Simulation summary

| Crystal | System | Functional | Remark | Result |
|---|---|---|---|---|
| F interstitial in amorphous In-Ga-Zn-O (In:Ga:Zn = 2:2:1) | site of a threefold-coordinated fluoride anion at charge -1, F–In distances of 2.19, 2.25 and 2.56 Å, Fermi energy at the conduction band edge, with respect to ½F2 | DD-PBE0 | a learned potential made the glass; not checked against measurements; one site in one model; includes a lasting rearrangement of the glass | formation energy of the defect in the -1 charge state -3.84 eV |
| chlorine substituting for oxygen in amorphous indium zinc oxide with In:Zn = 1:1 | site: O, original bonds: In 2.10/2.14/2.17/2.18 Å, Fermi level: CBM, reference states: ½Cl2 and ½O2 | DD-PBE0 | a learned potential made the glass; not checked against measurements; one site in one model; includes a lasting rearrangement of the glass | formation energy of the defect in the -1 charge state 4.02 eV |
| interstitial O2 in amorphous InGaZnO_x (In:Ga:Zn = 2:1:3) | mean of sites neighboring voids, εF at the CBM, chemical potential set by O2 gas | hybrid DFT (HSE06) | a learned potential made the glass; not checked against measurements, and a related check on crystals missed; without dispersion | formation energy of the defect in the 0 charge state 1.67 eV; formation energy of the defect in the -1 charge state 0.93 eV; formation energy of the defect in the -2 charge state 0.30 eV |
| oxygen interstitial (O_i) in amorphous In-Zn oxide with In:Zn = 1:5 | at a site where it rests at charge 0 as a peroxide ion, with O bonded to In at 2.16 Å, In at 2.21 Å, and O bonded to Zn at 1.97 Å, Zn at 2.00 Å, Fermi level at the conduction band minimum, against ½O2 | hybrid DFT (HSE06) | a learned potential made the glass; not checked against measurements, and a related check on crystals missed; one site in one model | formation energy of the defect in the 0 charge state 0.67 eV; formation energy of the defect in the -2 charge state -0.86 eV |